First-principles data

When the gas-phase dissociative ionization e⁻ + InMe2(GeH3) → InMe(GeH3) + CH3⁺ + 2 e⁻ is calculated with PBE0-D3(BJ)//ωB97X-D3(BJ) (remark: not checked against measurements), the 0 K thermochemical limit for the reaction is 12.55 eV.
When interstitial C in LiAl (space group Fd-3m) is calculated with r2SCAN, the Ω_rel (supercell size: 256 sites) is 10.8 Å^3 and the separation between the defect atom and its nearest Al neighbour is 1.92 Å.
When the point defect Cu_Ga in β-gallium(III) oxide (space group C2/m) (Ga site with 6 O ligands, mean bond length 2.00 Å, net spin moment 2 μB when the charge is 0 and 1 μB when it is -1) is calculated with r2SCAN (remark: such barriers missed their lab check, and real ones can be far lower), the Marcus electron-capture barrier, q = 0 is 0.04 eV.
We ran LC-ωPBE on a Ge DB backed by three O atoms near the Ge(001)/GeO₂ interface (3.7 Å into the amorphous GeO2 from interface 2, total charge 0, reaction: Ge• + NH3 → Ge-NH2 + H) (remark: one path at one site in one model; the bonds that change differ from those named; an end point may not be fully relaxed; the end is hardly a minimum; the products have a lower arrangement; not checked against measurements) and found that its activation energy of the reverse reaction is 0.04 eV.